Computed values

Compound; System; Method; Remark; Result
(101)-oriented α-cristobalite SiO2 with a single-silanol surface concentration of 4.9 × 10¹⁴ cm⁻²; "C atom (bonded to 3 H and C; 2.3 Å above the adsorbate-free surface's top heavy atom) of intact adsorbed GaEt3, surface coverage 0.61 nm⁻²"; r2SCAN on r2SCAN+rVV10 geometries; -; "Bader charge on C in the ground state 0.00 e; QTAIM charge of C in the presence of the core hole, including the hole's charge -1.07 e; adsorbate Bader electron gain in the core-hole state (overstates charge transfer) 0.05"
cleavage of surface-bound AlH into adsorbed Al and H atoms on the Al-terminated (100) facet of RuAl; -; harmonic transition-state theory on RPBE//rev-vdW-DF2; -; "log10 of the forward rate coefficient in s⁻¹ at 200 °C 5.2; log10 of the forward rate coefficient in s⁻¹ at 300 °C 6.5; log10 of the forward rate coefficient in s⁻¹ at 400 °C 7.5; log10 of the backward rate constant in site⁻¹ s⁻¹ at 300 °C and unit coverages 8.7"
hydroxyl-covered MgO(111) bearing 13.1 bridge-bonded OH per nm²; Mg atom (bonded to 3 O of the surface) of the adsorbed product of the step O-H* + O-Mg(C5H5)* → (O)2Mg* + CpH (earlier: MgCp2 binds at O-H and loses Cp as CpH), surface coverage 1.09 nm⁻²; PBEsol ΔSCF on r2SCAN+rVV10 geometries; "its lab check passed, but had no case like this; its calibration, in a metal, may not carry over; the product may have lower forms"; Mg 2p3/2 core ionization energy (relative to the vacuum level of the surface with no adsorbate, calibrated using one experimental peak) 53.02 eV
pristine (0001) facet of α-phase Al2O3; "C atom (in CH3; bonded to 3 H, and to Al of the surface) of reacted SiMe3(OMe) (split into C3H9OSi (on Al and O) and CH3 (on Al)), surface coverage 0.73 nm⁻²"; HSE06 ΔSCF on r2SCAN+rVV10 geometries; "its lab check passed, but had no case like this; other products may be lower"; C 1s core ionization energy (relative to the vacuum level of the surface with no adsorbate, calibrated using one experimental peak) 288.11 eV
free-standing (101) slab of tetragonal (P42/nmc) HfO2 with 3 cation layers; 4 adsorbed H2O per face per 45 Å² surface unit cell, indices based on a 3.6 × 3.6 × 5.2 Å unit cell; r2SCAN+rVV10; "not checked against measurements; it may have no barrier to the lower form; only metastable"; cation layer 1–2 spacing (surface layer = 1, avg. of both sides) 2.982 Å
gas-phase dissociative ionization e⁻ + EtSH → CH2CH2SH + H⁺ + 2 e⁻; parent molecule: ethanethiol; CCSD(T)//ωB97X-D3(BJ); not checked against measurements; thermodynamic threshold (T = 0 K) 17.87 eV
uncovered (111) face of copper; "surface Cu atom (bonded to 9 Cu, and to Br of the adsorbate; level with the adsorbate-free surface's top heavy atom; one of 4 alike) beside intact adsorbed HfBr4, surface coverage 1.14 nm⁻²"; PBEsol ΔSCF on r2SCAN+rVV10 geometries; its lab check passed, but had no case like this; "Cu 2p3/2 BE (vs. EF, one-point calibration to experiment) 932.62 eV; ΔEB(Cu 2p3/2) relative to the substrate line -0.19 eV"
MoO(HCl)N_ads → MoON_ads + HCl_ads on Mo2N(001) (β phase, Mo/N surface termination); -; rev-vdW-DF2; this method puts whole depositions too far uphill; surface reaction energy ΔE, each adsorbate in its own cell 0.11 eV
(0001) surface of AlN with three quarters of the outermost aluminum atoms bonded to NH2 and the remainder to NH3; "band of the scissor of NH2 bonded to Al (the lower in wavenumber of 2 such; 6 modes per cell), cell area 1.0 nm²"; PBEsol; "not checked against measurements; the slab has an unscreened polarization field; rough, from few k-points"; in-plane infrared intensity Ix + Iy per cell 82 km/mol
an extra Al atom in borosilicate glass with four B to 15 Si; charge +3, Fermi level at mid-gap, mean over cells' lowest sites; DD-PBE0 on r2SCAN geometries; "not checked against measurements; the glass is a bond-switching model"; solution energy relative to an isolated Al atom -0.60 eV
dissociative ionization of gaseous SiHFBr2 into SiHFBr + Br⁺ + 2 e⁻ by electron impact; -; B2GP-PLYP-D3(BJ)//ωB97X-D3(BJ); not checked against measurements; thermodynamic threshold (T = 0 K) 15.67 eV
clean (100) surface of silicon with p(2×2) ordering of buckled dimers; "C atom (bonded to 3 H and N; one of 2 alike) of intact adsorbed SiMe3(NMe2), surface coverage 0.85 nm⁻²"; r2SCAN+rVV10; -; "C–H bond length 1.09 Å; C–N bond length 1.50 Å; vertical distance above the highest heavy atom of the adsorbate-free surface 2.3 Å"
the gas-phase dissociation CHF2CF2CHF2 → CHF2CFCHF2 + F; parent molecule: 1,1,2,2,3,3-hexafluoropropane; PBE0-D3(BJ)//ωB97X-D3(BJ); not checked against measurements; 0 K bond dissociation energy 4.83 eV
Si DB backed by three Si atoms near the Si(001)/HfO2 interface; 0.6 Å into the Si from interface 1, the upper (001) face of Si against HfO2, total charge 0, reaction: among the atoms of Si• + HF, a step that breaks Si-Si, Hf-F and O-H and forms Si-F, Si-H and O-Hf; r2SCAN; "one path at one site in one model; a more direct path may be much lower; an end point may not be fully relaxed; more than one step, with one saddle converged; not checked against measurements"; transition-state energy relative to the isolated neutral dangling bond and gas-phase HF 0.44 eV
non-crystalline InGaZnO4; "In atom (neighbours O at 2.08, 2.18, 2.23, 2.28 and 2.33 Å; nearest metal Zn at 3.03 Å; 2.13 Å from the defect) with the most spin in its sphere at an O vacancy (charge +1; the missing O was bonded to 2 In and 2 Zn; nearest metals Zn at 1.9 Å, In at 2.1 Å, In at 2.4 Å, Ga at 3.0 Å and Zn at 3.4 Å)"; HSE06 on r2SCAN geometries; "not checked against measurements; a learned potential made the glass; it may ionize in a larger cell; this method's Ga and In couplings were 30 to 70% too small in two measured radicals; the isotropic part lacks core polarization; this form is never the stable one in HSE06"; "A_iso(¹¹⁵In) 2066 MHz; weakest principal hyperfine coupling to the indium-115 nucleus 1995 MHz; principal hyperfine parameter Aii of ¹¹⁵In (second largest in magnitude) 1997 MHz; largest-magnitude eigenvalue of the In-115 hyperfine matrix 2207 MHz"
solid-phase WF6; Pnma molecular crystal, 4 f.u. per primitive cell; PBE0-D4//rev-vdW-DF2; "the same calculation in rev-vdW-DF2 missed its lab check on differences between like compounds; the volume may be wrong, to judge by measurements"; "electronic energy change on sublimation (no vibrational terms) 41.6 kJ/mol; latent heat of sublimation at 298 K 36.5 kJ/mol; D4 vdW part of the vibrationless sublimation energy 44.7 kJ/mol"
anatase TiO2(101) after fluorination to 10.3 F nm⁻²; reaction Ti(acac)* + F* + Hacac(g) → Ti(acac)2* + HF(g) at a top Ti atom (originally bonded to 4 O and 2 F), 1.16 nm² surface cell; HSE06-D3(BJ)//r2SCAN+rVV10; "not checked against measurements; crowded by its periodic images"; ligand uptake energy (negative = exothermic) 0.31 eV
decomposition of adsorbed CH3CC to adsorbed CH3C and adsorbed atomic carbon on the Ru(0001) surface; -; r2SCAN+rVV10//rev-vdW-DF2; the same calculation in rev-vdW-DF2 missed its lab check; activation energy from the adsorbed reactant 0.98 eV
Mo(321) with adsorbed CH3C(O)O; -; rev-vdW-DF2; -; "minimum adsorbate–surface O–Mo distance 2.08 Å; longest intra-adsorbate C-H bond length 1.10 Å; intramolecular C–C bond length of the adsorbed species 1.50 Å; longest intra-adsorbate C-O bond length 1.28 Å"
Hf(OMe)4 adsorbed on bare W(110); coverage 0.88 per nm², intact; rev-vdW-DF2; -; shortest Hf-W bond length between adsorbate and surface 2.76 Å
1,3-CHD/Ir(211); chd: 1,3-cyclohexadiene; detailed balance with unit sticking on r2SCAN+rVV10//rev-vdW-DF2; the same calculation in rev-vdW-DF2 missed its lab check on binding energies; "log10 of the rate constant for desorption in s⁻¹ at 200 °C -22.6; log10 of the rate constant for desorption in s⁻¹ at 300 °C -15.5; log10 of the rate constant for desorption in s⁻¹ at 400 °C -10.5"
half-Heusler MgPdSb; -; r2SCAN; not checked against measurements; "total Fermi surface area, summed over both spins 26.8 Å⁻²; Fermi velocity averaged over the Fermi surface 9.20 ×10⁵ m/s; density of states at the Fermi level 0.400 states/(eV atom)"
Si3N4; recoiling N atom, β-Si3N4 structure, on a threefold axis, bonded to 3 Si, 182-atom cell at 0 K, kicked about 3° off the line of one of its bonds, away from that neighbour, 58° from pointing at a bonded neighbour, 92° from the c axis, on a line that passes 1.2 Å from the N atom 2.5 Å ahead, one trajectory after a recoil of 17.2 eV; r2SCAN molecular dynamics; -; ΔE_pot at 292.62 fs (relative to the pristine crystal) 11.00 eV
the reaction Rh(C2H4)2* → Rh(C2H4)* + C2H4* on Rh(211); -; rev-vdW-DF2; "this method missed its lab check; a pose with a barely broken bond is lower; the barrier may be too low, as DFT didn't follow the whole path; an earlier saddle may be higher"; activation energy from the adsorbed reactant 0.43 eV